{"compound": "KNbB2O6", "space_group": "Pmn21", "method": "r²SCAN", "total magnetic moment per atom [Bohr magnetons per atom]": 0.0}